Calculated properties

| Crystal | Space group | Method | max. atomic spin moment m_s [Bohr magnetons] |
|---|---|---|---|
| Li3Cr3NiO8 | R-3m, no. 166 | r2SCAN | 2.840 |